monoclinic AlBi2S4Br (20-1) surface in No. 12 by r2SCAN+D4 -> surface energy 0.37 J/m²
Nb3Ga in P42/n, (120) surface by r2SCAN+rVV10 -> surface energy 2.48 J/m²
orthorhombic AlSmO3 (121) surface by DFT (r2SCAN) -> surface energy 1.63 J/m²
ScPt2In7 in I4/mmm, (114) surface by DFT (r2SCAN) -> surface energy 0.92 J/m²
monoclinic Pb2VO8Se2Cl (10-2) surface in No. 4 by DFT (r2SCAN) -> surface energy 0.22 J/m²
Co in Fm-3m, (110) surface by DFT (r2SCAN) -> surface energy 2.75 J/m²; vs expt.: Co (Fm-3m): mean surface energy = 2.282 J/m² (high temperature, near melting point)
hexagonal YLuO3 (21-30) surface in No. 194 by DFT (r2SCAN) -> surface energy 1.41 J/m²
monoclinic Zr2Hf2O (111) surface in No. 12 by DFT (r2SCAN) -> surface energy 1.81 J/m²
tetragonal Ir5Mg2SiB2 (100) surface in No. 127 by DFT (r2SCAN) -> surface energy 2.31 J/m²
WMn2B4 in Immm, (114) surface by DFT (r2SCAN) -> surface energy 2.16 J/m²
hexagonal Ir3Ni2Sr (11-21) surface in No. 191, no spin by DFT (r2SCAN) -> surface energy 1.91 J/m²
trigonal SbTe2 (01-11) surface in No. 164 by rev-vdW-DF2 -> surface energy 0.33 J/m²
hexagonal PdAcSi (20-23) surface in No. 194 by DFT (r2SCAN) -> surface energy 1.09 J/m²
Zr4NbGa3 in I4/mcm, (110) surface by DFT (r2SCAN) -> surface energy 1.90 J/m²
RbBiZnTe3 in Cmcm, (130) surface by r2SCAN+rVV10 -> surface energy 0.32 J/m²
monoclinic Sn2Te5 (10-1) surface in No. 12 by r2SCAN+rVV10 -> surface energy 0.27 J/m²
Ta7Mo5 in Cmmm, (041) surface by DFT (r2SCAN) -> surface energy 3.02 J/m²
Ti2GaC MAX phase in P63/mmc, (0001) surface by DFT (r2SCAN) -> surface energy 2.28 J/m²
monoclinic CdMg2Se3 (010) surface in No. 9 by r2SCAN+rVV10 -> surface energy 0.56 J/m²
cubic Ir6La4O19 (100) surface in No. 197 by DFT (r2SCAN) -> surface energy 1.41 J/m²
cubic Bi8Ni7FeY8 (110) surface in No. 216 by DFT (r2SCAN) -> surface energy 1.15 J/m²
monoclinic Pd5B (010) surface in No. 14 by DFT (r2SCAN) -> surface energy 1.57 J/m²
monoclinic As4Se4 (001) surface in No. 14 by r2SCAN+rVV10 -> surface energy 0.22 J/m²
cubic IrCaBa2O6 (111) surface in No. 225 by DFT (r2SCAN) -> surface energy 1.16 J/m²
triclinic ordered Zr0.75Ti0.25O2 (-211) surface in No. 2 by DFT (r2SCAN) -> surface energy 1.23 J/m²
orthorhombic WMg3N4 (010) surface in No. 31 by DFT (r2SCAN) -> surface energy 1.23 J/m²
Mn3FeGe2 in Cm, (001) surface by DFT (r2SCAN) -> surface energy 1.15 J/m²
monoclinic Rh3SrSb2 (11-3) surface in No. 12 by DFT (r2SCAN) -> surface energy 1.06 J/m²
monoclinic Pd3LaSi2 (201) surface in No. 12 by DFT (r2SCAN) -> surface energy 1.44 J/m²
W5Mo3 in P4/mmm, (113) surface by DFT (r2SCAN) -> surface energy 3.65 J/m²
orthorhombic BaO3 (111) surface in No. 41 by DFT (r2SCAN) (remark: may be polar) -> surface energy 0.73 J/m²
tetragonal In2Eu2Ca2N (101) surface in No. 141 by DFT (r2SCAN) -> surface energy 0.75 J/m²